Calculated properties

HSE06 predicts that Heusler MgNi2In (space group Fm-3m) has a computed bandgap energy of 0.00 eV.
r²SCAN predicts that a substitutional Ge impurity at the N site (site 2 of 2) in orthorhombic N2SiZn (space group Pna2_1, orthorhombic) (1 out of 16) has a M_tot per cell of 1 μ_B and a maximum spin magnetic moment on a single atom of 0.199 μ_B.
PET-OMAD-S+D3(BJ) (machine-learned potential) gives KBiSSe (space group R3m) an elastic stiffness coefficient c44 of 32.02 GPa, a ν_VRH of 0.254, a polycrystalline longitudinal sound velocity of 3.657 km/s, an aggregate shear-wave velocity VS of 2.100 km/s and a Debye temperature from elastic wave velocities of 232.1 K.
r²SCAN predicts that the (100) surface of Zr3Al2 (space group P42/mnm) (11.4 Å film) has a surface energy γ of 2.01 J/m^2.
HSE06+D3(BJ) gives a substitutional N impurity at the O site in Cl2OOs (space group Immm, orthorhombic) (1 out of 9) a density of states N(E) averaged over approximately EF ± 0.4 eV of 0.173 states/eV per atom.
LDA gives the PdPt2Zn3Zr3 (10-10) surface (space group P-62m, hexagonal) (d_slab = 6.2 Å) a work function Φ of 3.66 eV.
r²SCAN predicts that a substitutional Sb impurity at the Au site (next to 9 Au and 3 Sn) in zeta′-Au5Sn (1 out of 20) (remark: doubtful: it relaxed to a cell whose proportions differ from the given one's by over 8%) has a density of states N(E) averaged over approximately EF ± 0.4 eV of 0.289 states/eV per atom.
optB88-vdW predicts that Ca4F4STe (space group Cmmm, orthorhombic) (remark: doubtful: it includes the strain energy of another functional's geometry) has a formation energy per atom of -3.26 eV/atom.
evGW0@r2SCAN gives a freestanding sheet of ClSbSe (space group P3m1, trigonal) (1L) a computed bandgap energy of 2.82 eV.
PBEsol+DMFT predicts that OSn2Ti6 (space group P-3m1, trigonal) has a maximum long-time d-shell magnetic moment in the paramagnetic phase of 0.267 μ_B and an instantaneous d-shell moment (maximum over sites) of 1.667 μ_B.
rev-vdW-DF2 gives a neutral interstitial C atom in CuNi4Ta (space group F-43m, cubic) (24-atom host supercell, chemical potentials taken from the elemental phases) (remark: doubtful: it includes the strain energy of another functional's geometry) a defect formation enthalpy ΔHf of 2.31 eV.
OFR2 gives corundum-type O3Ti2 a density of states N(E) averaged over approximately EF ± 0.4 eV of 0.566 states/eV per atom.
r²SCAN gives a substitutional Cl impurity at the F site (site 2 of 4) in BaBr2F8 (space group I-4, tetragonal) (1 out of 32) a substitution energy of 1.88 eV.
r²SCAN predicts that the NiPdSn4 (010) surface (space group P2_1/c, monoclinic) (d_slab = 7.0 Å) (remark: doubtful: the cells may differ in a second way, such as a distortion that only some of them made, so their differences needn't come from the stated change) has a work function Φ of 4.28 eV.
MS2 gives a neutral As vacancy (site 4 of 4) in As4Ga5InP2 (space group Cm, monoclinic) (36-atom host supercell, chemical potentials taken from the elemental phases) (remark: doubtful: it includes the strain energy of another functional's geometry) a defect formation enthalpy ΔHf of 3.32 eV.
r²SCAN gives Ni2PPd (space group Cmcm, orthorhombic) a cell length a of 3.461 Å, a unit-cell edge length b of 8.433 Å, a lattice parameter c of 6.484 Å, a density of 8.942 g/cm³, a mean nearest-neighbor separation of 2.267 Å and a min. internuclear distance of 2.226 Å.
r²SCAN predicts that Ca3InRh8 (space group Cm, monoclinic) has a cell length a of 9.128 Å, a unit-cell edge length b of 5.270 Å and a lattice parameter c of 9.120 Å.
r2SCAN+rVV10 gives a neutral P-on-Ga antisite defect (site 2 of 3) in AsGa3InP3 (space group R3m, rhombohedral) (32-atom host supercell, chemical potentials taken from the elemental phases) (remark: doubtful) a defect formation enthalpy ΔHf of 2.77 eV.
r²SCAN gives a substitutional Re impurity at the Cu site in delafossite AlCuO2 (space group R-3m, rhombohedral) (1 out of 16) a cell length a of 2.846 Å, a lattice parameter c of 17.08 Å, an average distance from the dopant site to its 2 nearest neighbors of 1.999 Å and a change in cell volume per atom of 0.849 %.
PBEsol gives Co4CuNi (space group P3m1, trigonal) an elastic stiffness coefficient c13 of 118.3 GPa, an elastic stiffness coefficient c33 of 398.8 GPa, an elastic stiffness coefficient c44 of 77.71 GPa, a maximum spin magnetic moment on a single atom of 1.690 μ_B and a ν_VRH of 0.313.
r²SCAN gives a neutral Pt-on-Ag antisite defect (next to 5 Ag and 7 Pt) in Ag5Pt7 (space group Pmm2, orthorhombic) (calculated in a cell of 36 atoms) a density of states N(E) averaged over approximately EF ± 0.4 eV of 0.747 states/eV per atom.
r²SCAN gives a substitutional Bi impurity at the Te site (site 3 of 5) in Pb4SSn2Te5 (space group P3m1, trigonal) (1 out of 20) a computed largest Eg near the Fermi energy of 0.528 eV and a computed E_LUMO − E_HOMO of 0.000 eV.
SOGGA predicts that a substitutional Ba impurity at the La site (site 2 of 2) in triclinic La2O9W2 (1 out of 4) has a M_tot per cell of 0.999 μ_B and a maximum spin magnetic moment on a single atom of 0.463 μ_B.
N12 predicts that the (100) surface of RbCuO2 (space group C2/c) (15.9 Å film) has an electron affinity (EA) of 4.30 eV.
PBEsol predicts that a neutral Mg vacancy in Ca2MgNi2 (space group P4/mbm) (30-atom cell) has a density of states N(E) averaged over approximately EF ± 0.4 eV of 0.644 states/eV per atom.
r²SCAN predicts that a substitutional Bi impurity at the Zr site (next to 6 N) in CHf2N3Zr2 (space group P3m1, trigonal) (1 out of 8) has a cell length a of 3.205 Å, a lattice parameter c of 11.07 Å, an average distance from the dopant site to its 6 nearest neighbors of 2.454 Å and a change in cell volume per atom of 2.233 %.
PBEsol gives In2Pd (space group Fddd, orthorhombic) a density of states N(E) averaged over approximately EF ± 0.4 eV of 0.354 states/eV per atom.
HSE06 gives a neutral N vacancy (next to 1 Al and 3 Ga) in Ga2AlN2P (space group P63mc) (36-atom cell, from the pure elements) (remark: doubtful: it includes the strain energy of another functional's geometry) a defect formation enthalpy ΔHf of 3.96 eV.
r²SCAN gives a neutral Ge vacancy in Ge2Ni3SiTi3 (space group P-62m, hexagonal) (27-atom host supercell, chemical potentials taken from the elemental phases) a defect formation enthalpy ΔHf of 3.38 eV.
HSE06 gives the Al5Co2NiRu2 (010) surface (space group Amm2, orthorhombic) (d_slab = 6.1 Å) a net spin moment of 0.35 μB/atom.
HISS gives a sheet of NiS2 (space group P21/c) (4 layers) an electron affinity (EA) of 3.90 eV.
PET-OMat-S (machine-learned potential) predicts that Fe3PtN (space group Pm-3m) has a cell volume per atom of 11.5 Å^3/atom.